Calculated properties

Within HSEsol, Mg11Hg4GeTe16 [C222] is found to have a calculated band gap of 0.68 eV.
Within r²SCAN+rVV10, Al4Ga6Zn3Ge3P16 [P-43n] is found to have a volumetric mass density of 3.72 g cm⁻³, an E_compound − E_competing phases of 4 meV per atom and an atomization energy per atom of 3.82 eV per atom.
As measured, Al2SiO5 (Pnnm) has a density of 3.15 g/cm³ (andalusite). Within r²SCAN, andalusite (Al2SiO5) is found to have a volumetric mass density of 3.15 g cm⁻³, an E_compound − E_competing phases of -5 meV per atom and an atomization energy per atom of 6.46 eV per atom.
Within r²SCAN, Re2MoRuNi2O11F [Amm2] is found to have a shear modulus of elasticity of 92 GPa and a Young modulus of 241 GPa.
Within r²SCAN, Ti3HfGeSi7 [P-1] is found to have a net magnetic moment μ of 0.00 μB per atom.
Hf2MgN2 [P-3m1] was studied in r²SCAN, where its formation energy per atom equals -1.41 eV per atom.
Within r²SCAN, Al7Th6CsSi11 [P-6m2] is found to have a mean atomic volume of 22.3 Å3/atom.
YBiSc2(BO3)4 [P-1] was studied in HSE, where its calculated band gap equals 5.30 eV.
AlMg2CaSrLiN4 [P2_1/m] was studied in r²SCAN, where its mean atomic volume equals 12.9 Å3/atom.
Within r²SCAN, CrV2MoN5 [P63mc] is found to have a volumetric mass density of 6.75 g cm⁻³, an atomization energy per atom of 5.53 eV per atom and a N(EF) of 0.277 per eV per atom.
Within the study of a defect (r²SCAN, along one configuration coordinate), a beryllium dopant on an aluminum site (Be_Al) in AlTlS2 [C2/c] is found to have a full width at half height of the defect luminescence band at 300 K of 0.57 eV and a defect Huang-Rhys factor S of 32.8.
Be3CdSe4(100) surface [P2_1] was studied in r²SCAN+rVV10, where its specific surface energy equals 0.56 J m-2.